First-principles data

Calculations on a substitutional rhodium impurity at the hafnium site (Rh<sub>Hf</sub>) in monoclinic HfO<sub>2</sub> in #14 (charge +1, spin 1, about C1 symmetry, nucleus: Rh with 6 O at 1.84 to 2.14 Å, part of the defect and with the most spin) with DD-PBE0 on HSE06 geometries yield a net spin on the atom (in its Voronoi cell) of 1.136 electrons.
With r2SCAN on HSE06 geometries, we obtain for a substitutional silver impurity at the silicon site (Ag<sub>Si</sub>) in 3C-SiC in #216 (3C polytype, charge -2, spin 1/2, about C3v symmetry, nucleus: Ag with 4 C at 2.15 to 2.16 Å, part of the defect, 2.16 Å from the atom with the most spin) a net spin on the atom (in its Voronoi cell) of 0.179 electrons.